According to r²SCAN, Cr5NiPt2N2 (I4/mmm, no. 139) has a volume of 11.9 Å³/atom.
At the r²SCAN level, Zr4NiSn (I422, no. 97) shows a volume of 20.7 Å³/atom.
At the PET-OMat-S (machine-learned potential) level, RbSrAs (P4/nmm, no. 129) shows a volume of 40.6 Å³/atom.
At the HSE06 level, monoclinic Cu2GeS3 (Cc) (-1.5% biaxial strain in the (001) plane) shows a volume of 18.3 Å³/atom.
According to PBEsol, Ti7Ge (Pm-3, no. 200) has a volume of 16.1 Å³/atom.
At the PBEsol level, SnHf3CGe3 (P3m1, no. 156) (remark: doubtful: it relaxed to a cell whose proportions differ from the given one's by over 8%) shows a volume of 23.6 Å³/atom.
At the PBEsol level, ScGaAl2N4 (Pmm2, no. 25) shows a volume of 11.6 Å³/atom.
At the r²SCAN+SOC level, Ag8Al (I4/mmm) shows a volume of 17.0 Å³/atom.
At the r²SCAN level, CaFe2Si2 (I4/mmm, no. 139) (-1% uniaxial strain along [100]) shows a volume of 15.6 Å³/atom.
According to PET-MAD-S 1.6 (machine-learned potential), Zr2Rh6B (Fm-3m, no. 225) has a volume of 14.3 Å³/atom.
At the HISS level, InGa2Al3As4Sb2 (Cm, no. 8) (-3% uniaxial strain along [100]) shows a volume of 25.0 Å³/atom.
At the optB88-vdW level, TiMnRhSi (F-43m, no. 216) shows a volume of 12.8 Å³/atom.
At the PET-MAD-S 1.6 (machine-learned potential) level, Y4Ga2N (I4/mmm) shows a volume of 23.4 Å³/atom.
According to r²SCAN, Mg2CdHgS2Se2 (Pmm2, no. 25) (+3% biaxial strain in the (010) plane) has a volume of 26.7 Å³/atom.
According to vdW-DF2, Sr2PdGa3 (P-6m2, no. 187) has a volume of 27.7 Å³/atom.
At the HSE06 level, Hf3ScTi4P4 (I4mm) shows a volume of 16.0 Å³/atom.
According to r²SCAN, Ag4RhCu (I422, no. 97) has a volume of 16.6 Å³/atom.
According to PBEsol, W2ZnSi3 (P4mm, no. 99) has a volume of 13.7 Å³/atom.
At the PBEsol level, LiAgCdSiSe3Te (P1, no. 1) shows a volume of 25.4 Å³/atom.
According to r²SCAN, LaIn2Ge2 (P-3m1, no. 164) has a volume of 26.1 Å³/atom.
According to vdW-DF3-opt2, Zr3S3Se2Te (P3m1, no. 156) has a volume of 24.3 Å³/atom.
According to r²SCAN, RhAsSe (P2_13, no. 198) has a volume of 17.7 Å³/atom.
According to WC, NaCaLaF6 (P3, no. 143) has a volume of 13.1 Å³/atom.
At the MACE-MPA-0 (machine-learned potential) level, Hg4SSe3 (Cm, no. 8) shows a volume of 30.1 Å³/atom.